DFT results

Calculations on N at the O position in bixbyite In2O3 (total magnetization (μB): 1 for q = 0, 0 for q = -1) with HISS yield a ΔQ in the one-dimensional configuration coordinate diagram (0/-1) of 2.84 amu^½ Å and a ΔR_max between charge states 0 and -1 of 0.24 Å.

With DD-r2SCAN, we obtain for Li on Zn's site next to N on O's site in InGaZnO4 in P2/m (with its cations ordered, on the O site with 2 Ga + 2 Zn neighbours at a mean 2.03 Å, net spin 1 μB at charge -1 and 0 μB at charge -2) (remark: the pair isn't bound at some charges) a ΔQ in the one-dimensional configuration coordinate diagram (-1/-2) of 5.90 amu^½ Å and a ΔR_max between charge states -1 and -2 of 0.48 Å.

With DD-r2SCAN, we obtain for a complex of H at an interstitial site and an O-site vacancy in monoclinic HfO2 (oxygen site having 4 hafnium neighbours, mean distance 2.20 Å, excess of spin-up over spin-down worth 1 μB at charge 0 and 0 μB at charge -1, charge 0 relaxed to a metastable form) (remark: one charge is never the lowest (negative U)) a ΔQ in the one-dimensional configuration coordinate diagram (0/-1) of 4.30 amu^½ Å and a ΔR_max between charge states 0 and -1 of 1.54 Å.

Calculations on N at the O position in anatase TiO2 (overall spin moment 1 μB when the defect charge is +6, 0 μB when it is +5, metastable arrangement when it is +5) with r2SCAN (remark: it has rearranged away from the named sites; one charge is never the lowest (negative U); an unsure charge correction) yield a ΔQ in the one-dimensional configuration coordinate diagram (+6/+5) of 2.22 amu^½ Å and a ΔR_max between charge states +6 and +5 of 0.25 Å.

Calculations on Zr at the Al position in alpha-Al2O3 (total magnetization (μB): 1 for q = 0, 2 for q = -1) with r2SCAN yield a ΔQ in the one-dimensional configuration coordinate diagram (0/-1) of 1.26 amu^½ Å and a ΔR_max between charge states 0 and -1 of 0.09 Å.

Calculations on Bi on Si's site next to Te on Si's site in diamond cubic Si in Fd-3m (net spin 1 μB at charge +2 and 0 μB at charge +1) with HISS (remark: one charge is never the lowest (negative U); it has rearranged away from the named sites; the pair isn't bound at some charges) yield a ΔQ in the one-dimensional configuration coordinate diagram (+2/+1) of 9.43 amu^½ Å and a ΔR_max between charge states +2 and +1 of 0.63 Å.

With HISS, we obtain for a complex of Cl at the C position and a C-on-Si antisite in 4H-SiC (h site of C, k site of Si, net magnetization 1 μB in the +2 charge state and 0 μB in the +1 charge state, +2 charge state in a metastable structure) a ΔQ in the one-dimensional configuration coordinate diagram (+2/+1) of 1.19 amu^½ Å and a ΔR_max between charge states +2 and +1 of 0.22 Å.

With r2SCAN, we obtain for a complex of a Ga-site vacancy and S at the O position in β-Ga2O3 in #12 (on the 4-fold O-coordinated Ga site (mean Ga–O 1.84 Å) and the 4-fold Ga-coordinated O site (mean O–Ga 2.01 Å), magnetic moment 1 μB in the +2 charge state and 0 μB in the +1 state, metastable configuration for charges +2 and +1) (remark: it has rearranged away from the named sites; one charge is never the lowest (negative U); the same atoms are lower as another defect) a ΔQ in the one-dimensional configuration coordinate diagram (+2/+1) of 2.56 amu^½ Å and a ΔR_max between charge states +2 and +1 of 0.16 Å.

With HISS, we obtain for Hg on Ti's site in tetragonal SrTiO3 in I4/mcm (net spin 1 μB at charge -1 and 0 μB at charge -2) (remark: one charge is never the lowest (negative U); depends on the cell's size; may include a distortion of the host itself) a ΔQ in the one-dimensional configuration coordinate diagram (-1/-2) of 3.66 amu^½ Å and a ΔR_max between charge states -1 and -2 of 0.33 Å.

Calculations on a complex of a Si-on-N antisite and B at the Si position in β-Si3N4 (at the N site with 3 Si neighbors (average distance 1.73 Å), spin moment 1 μB in the +1 charge state and 0 μB in the 0 charge state) with HISS (remark: the same atoms are lower as another defect) yield a ΔQ in the one-dimensional configuration coordinate diagram (+1/0) of 1.11 amu^½ Å and a ΔR_max between charge states +1 and 0 of 0.19 Å.

Calculations on Li on Ga's site next to Sc on Ga's site in wurtzite GaN in P63mc (net spin 2 μB at charge 0 and 1 μB at charge -1) with HSE06 (remark: the spin is unsure) yield a ΔQ in the one-dimensional configuration coordinate diagram (0/-1) of 1.72 amu^½ Å and a ΔR_max between charge states 0 and -1 of 0.17 Å.

With HSE06, we obtain for interstitial O in ordered Hf0.5Zr0.5O2 in #7 (total magnetization (μB): 0 for q = 0, 1 for q = -1) (remark: one charge is never the lowest (negative U)) a ΔQ in the one-dimensional configuration coordinate diagram (0/-1) of 3.65 amu^½ Å and a ΔR_max between charge states 0 and -1 of 0.42 Å.

Calculations on B at an interstitial site in quartz (SiO2) in #154 (overall spin moment 0 μB when the defect charge is +1, 1 μB when it is 0, metastable arrangement when it is 0) with HSE06 (remark: one charge is never the lowest (negative U)) yield a ΔQ in the one-dimensional configuration coordinate diagram (+1/0) of 5.16 amu^½ Å and a ΔR_max between charge states +1 and 0 of 0.40 Å.

With HISS, we obtain for a complex of an Al-site vacancy and Si at the Al position in 2H-AlN (overall spin moment 1 μB when the defect charge is -1, 0 μB when it is -2, metastable arrangement when it is -1) a ΔQ in the one-dimensional configuration coordinate diagram (-1/-2) of 1.31 amu^½ Å and a ΔR_max between charge states -1 and -2 of 0.13 Å.